First-principles data

a nitrogen dangling bond with three Ga neighbours plus an added Cl atom, near the interface of Si3N4 grown on the polar faces of Al0.25Ga0.75N (depth 1.0 Å in the Al0.25Ga0.75N, N-polar (000-1) face against Si3N4, interface 2) was studied in HSE (remark: one site in one model; the site was built around H, so may be tight; a lower structure may be missing; the passivant also bonds to other atoms; not checked against measurements), where its defect passivation energy with a reservoir of Cl2 molecules and a mid-gap Fermi level in Al0.25Ga0.75N (negative for an exothermic reaction) equals 1.22 eV and its ΔE_r of passivation by HCl releasing 1/2 H2 (ΔE_r < 0 exothermic), E_F = midgap of Al0.25Ga0.75N equals 2.20 eV.
an N vacancy with added Cl near the interface of SiO2 on GaN(1-100) (0.5 Å into the GaN from interface 1) was studied in r²SCAN (remark: one site in one model; includes a wider rearrangement of the stack; not checked against measurements), where its defect passivation energy with a reservoir of Cl2 molecules and a mid-gap Fermi level in GaN (negative for an exothermic reaction) equals -1.83 eV and its ΔE_r of passivation by HCl releasing 1/2 H2 (ΔE_r < 0 exothermic), E_F = midgap of GaN equals -0.86 eV.
Within r²SCAN+rVV10, a Se vacancy with added Cl near the interface of amorphous HfO2 on monolayer WSe2 (1.6 Å into the monolayer WSe2 from interface 1) (remark: one site in one model; not checked against measurements) is found to have a passivation reaction energy (negative if exothermic) exchanging atoms with Cl2 molecules at a Fermi level at mid-gap of monolayer WSe2 of -2.34 eV and a passivation reaction energy (negative if exothermic) from HCl, releasing 1/2 H2 (Fermi level at mid-gap of monolayer WSe2) of -1.38 eV.